Within DFT (r2SCAN), a P dopant on a Se site (next to 3 Zr) in ZrPtS2Se2 [P-3m1, #164] (1 in 16) is found to have a DOS near EF (about ±0.4 eV) of 0.110 states/eV per atom.
Within DFT (LDA), Al substituting for Sn in Heusler TiFe2Sn [Fm-3m] (12.5% Al) is found to have a DOS near EF (about ±0.4 eV) of 0.449 states/eV per atom.
Within DFT (r2SCAN), an Ag dopant on a Zn site in MgCu2-type ZrZn2 (1 in 16) (remark: doubtful) is found to have a DOS near EF (about ±0.4 eV) of 0.939 states/eV per atom.
VWO4 [Pc, #7] was studied in revPBE, where its DOS near EF (about ±0.4 eV) equals 0.363 states/eV per atom, its near-EF spin polarization equals 0.92 % and its maximum spin magnetic moment on a single atom equals 1.591 Bohr magnetons.
Within PBE+D3(BJ), Sb substituting for Se (site 2 of 4) in HfMoSe4 [P-3m1] (12.5% Sb) is found to have a DOS near EF (about ±0.4 eV) of 0.247 states/eV per atom.
Within optB88-vdW, ordered Ta0.6Nb0.4C [Immm, #71] (remark: doubtful) is found to have a DOS near EF (about ±0.4 eV) of 0.334 states/eV per atom.
Sn substituting for Al (next to 2 Co and 6 Ni) in CoNi2Al3 [P-3m1] (1 in 18) was studied in DFT (PBEsol), where its DOS near EF (about ±0.4 eV) equals 0.578 states/eV per atom.
Within DFT (r2SCAN), a neutral Ga vacancy (next to 6 Ga and 6 Ge) in Ga3Ge2 [R-3m] (35-atom cell) is found to have a DOS near EF (about ±0.4 eV) of 0.409 states/eV per atom.
MgNiH2 [P4/mmm, #123] (under +1% of biaxial strain in the (001) plane (on the ordered crystal's own axes)) was studied in DFT (PBEsol), where its DOS near EF (about ±0.4 eV) equals 0.172 states/eV per atom.
A Cu dopant on a Pd site in PtPdSi [F-43m, #216] (1 in 8) was studied in DFT (PBE), where its DOS near EF (about ±0.4 eV) equals 0.407 states/eV per atom.
Within DFT (r2SCAN), a sheet of NbTaS2Se2 (remark: doubtful) is found to have a DOS near EF (about ±0.4 eV) of 0.620 states/eV per atom.
Fe3AlH [Pm-3m, #221] was studied in DFT (PBEsol), where its DOS near EF (about ±0.4 eV) equals 0.756 states/eV per atom, its near-EF spin polarization equals -63.71 % and its maximum spin magnetic moment on a single atom equals 2.053 Bohr magnetons.
A Ge dopant on a Si site (5-fold site) in LaIrSi3 [I4mm, #107] (1 in 15) was studied in DFT (PBEsol), where its DOS near EF (about ±0.4 eV) equals 0.316 states/eV per atom.
Within DFT (PBEsol), neutral antisite Co on the Ti sublattice in Ti3Co3Ge2Si [P3, #143] (27-atom cell) (remark: doubtful: the average over energy may be far from the value at the Fermi level itself, and can even change the other way) is found to have a DOS near EF (about ±0.4 eV) of 0.794 states/eV per atom.
A Pb dopant on a Ga site in FeGa [Pm-3m, #221] (1 in 16) was studied in DFT (PBEsol), where its DOS near EF (about ±0.4 eV) equals 1.118 states/eV per atom, its near-EF spin polarization equals -45.97 % and its maximum spin magnetic moment on a single atom equals 1.082 Bohr magnetons.
Within revPBE, tungsten dioxide (WO2) [Fddd, #70] is found to have a DOS near EF (about ±0.4 eV) of 0.311 states/eV per atom.
A Te dopant on a P site in ordered NbAs0.5P0.5 [Imm2, #44] (1 in 9) was studied in DFT (PBE) (remark: doubtful: the average over energy may be far from the value at the Fermi level itself, and can even change the other way), where its DOS near EF (about ±0.4 eV) equals 0.296 states/eV per atom.
Within DFT (PBE), a W dopant on a Ti site (site 1 of 2) in Ti2NbTa2C5 [R3m, #160] (16.7% W) is found to have a DOS near EF (about ±0.4 eV) of 0.309 states/eV per atom.
Within DFT (r2SCAN), WC-type molybdenum mononitride is found to have a DOS near EF (about ±0.4 eV) of 0.548 states/eV per atom.
Within DFT (r2SCAN), InB2PAs2 [P3m1, #156] is found to have a DOS near EF (about ±0.4 eV) of 0.064 states/eV per atom.
Within DFT (PBEsol), TiV7Al4C4 [Pm, #6] is found to have a DOS near EF (about ±0.4 eV) of 0.518 states/eV per atom.
Within DFT (PBE), neutral antisite Ti on the Si sublattice (10-fold site) in TiNiSi4 [R-3m, #166] (24-atom cell) is found to have a DOS near EF (about ±0.4 eV) of 0.394 states/eV per atom.
Within TPSS, an As dopant on a Si site (site 3 of 4) in CoNi3Si8 [R-3m, #166] (12.5% As) is found to have a DOS near EF (about ±0.4 eV) of 0.316 states/eV per atom.
Within DFT (PBEsol), an As dopant on a Sn site in SnGe5 [C2/m, #12] (25% As) is found to have a DOS near EF (about ±0.4 eV) of 0.141 states/eV per atom.